Calculated properties

Crystal; Symmetry; Case; Theory; Remark; Result; expt.
tetragonal BaTa2O6 (barium metatantalate); P4/mmm; -; HSE06; -; "calculated widest band gap in the vicinity of the Fermi level 3.655 eV; calculated HOMO-LUMO gap 3.655 eV"; BaTa2O6 (orthorhombic): band gap = 4.1 eV
orthorhombic In4NPAs2; Pmm2; antimony incorporated on the phosphorus sublattice (Sb_P), substituted fraction x = 1/4; r²SCAN; -; calculated HOMO-LUMO gap 0.000 eV; -
monoclinic Al2B3As3Sb2; C2; gallium incorporated on the aluminum sublattice (Ga_Al) (site 2 of 2), substituted fraction x = 1/10; PBEsol; doubtful: it relaxed to a cell whose proportions differ from the given one's by over 8%; density of electronic states g(E) within roughly 0.4 eV on either side of the Fermi level 0.163 states/eV per atom; -
Sr4PbSe5; I4/m; (100) surface, 9.8 Å film; PBEsol; -; E_vac − E_VBM 4.32 eV; -
RbNa2SbO4; I-42m; (100) surface, 14.9 Å film; MS-PBEl; -; E_vac − E_CBM 3.22 eV; -
cubic Rh3Cr; Pm-3m; -; AM05; -; "density of electronic states g(E) within roughly 0.4 eV on either side of the Fermi level 0.977 states/eV per atom; spin polarization ratio near the Fermi energy 35.06 %; highest spin moment of any atom 1.633 μ_B"; -
rhombohedral Cr7Ge; R-3m; dopants close together; LDA; doubtful: it includes the strain energy of another functional's geometry; pair interaction energy E_int (negative values indicate attraction) 0.342 eV; -
monoclinic WMoNbSe6; Cm; -; PET-OMAD-S (machine-learned potential); doubtful: it includes the strain energy of another functional's geometry; E_form -0.74 eV per atom; -
rhombohedral Pb3Mg2S3Se2(11-20); R-3m; 8.0 Å thick film; AM05; -; E_vac − E_CBM 3.04 eV; -
monoclinic SnPdS4; C2/m; phosphorus incorporated on the sulfur sublattice (P_S) (next to 1 Pd and 2 Sn), substituted fraction x = 1/36; rVV10; doubtful: the moment doesn't fit the electron count, so bands are partly filled on this k-mesh; "net μ_spin per cell 0.748 μ_B; highest spin moment of any atom 0.165 μ_B"; -
ZnHf2Si; -; (010) film, thickness ≈ 9 Å, indices referred to the ordered cell, Cd substituted for the outermost Zn; r²SCAN; -; density of electronic states g(E) within roughly 0.2 eV on either side of the Fermi level 0.793 states/eV per atom; -
cubic AlV3; Fm-3m; neutral vanadium on the aluminum site, calculated in a cell of 32 atoms; PBEsol; doubtful: the average over energy may be far from the value at the Fermi level itself, and can even change the other way; density of electronic states g(E) within roughly 0.4 eV on either side of the Fermi level 1.122 states/eV per atom; -
monoclinic nickel(II) tungstate; -; selenium incorporated on the oxygen sublattice (Se_O) (next to 1 Ni and 2 W), substituted fraction x = 1/16; PBEsol; not the ground state; substitution energy E_sub 4.66 eV; -
trigonal Zr2N2S(11-20); P-3m1; 7.2 Å thick film; TPSS; -; calculated E_g^dir 1.027 eV; -
tetragonal YC2; I4/mmm; Cl substituting for C, 1 in 16; WC; -; density of electronic states g(E) within roughly 0.4 eV on either side of the Fermi level 0.259 states/eV per atom; -
monoclinic HgCdSSe; Cm; bromine incorporated on the sulfur sublattice (Br_S) (site 1 of 4), substituted fraction x = 1/8; MACE-MPA-0+D3(BJ) (machine-learned potential); -; substitution energy E_sub -0.34 eV; -
tetragonal ZnPd2Ni4Mo; P-4m2; -; r²SCAN; -; "density of electronic states g(E) within roughly 0.4 eV on either side of the Fermi level 0.671 states/eV per atom; mixing energy relative to MoPd6Zn and MoNi6Zn in the P4/mmm structure 40.88 meV per atom"; -
hexagonal Ni2BaGe; P6_3/mmc; -; r2SCAN-L; doubtful: it includes the strain energy of another functional's geometry; E_form -0.38 eV per atom; -
tetragonal InCuNi2(100); I-4m2; 5.6 Å thick film; r²SCAN; -; WF 4.56 eV; -
trigonal ReLi2Br6; P-31m; -; r2SCAN+rVV10; "not the ground state; doubtful"; CBM effective mass 2.29 m_0; -
tetragonal SnCuSb2(110); I-42d; 6.5 Å thick film; HSE06; doubtful: it includes the strain energy of another functional's geometry; surface energy per unit area 0.53 J/m²; -
monoclinic AlAsO4 (aluminium arsenate); P2_1; antimony incorporated on the arsenic sublattice (Sb_As), substituted fraction x = 1/8; HSE06; -; "calculated widest band gap in the vicinity of the Fermi level 5.861 eV; calculated HOMO-LUMO gap 5.861 eV"; -
triclinic Sn5CdO6; P1; aluminum incorporated on the tin sublattice (Al_Sn) (site 3 of 5), substituted fraction x = 1/15; HSE06+D3(BJ); -; "calculated widest band gap in the vicinity of the Fermi level 0.792 eV; calculated HOMO-LUMO gap 0.000 eV"; -
SrY4Se5; C2/m; -; PET-OMat-S (machine-learned potential); -; lowest optical phonon frequency at Γ (imaginary shown as negative) 75.34 cm-1; -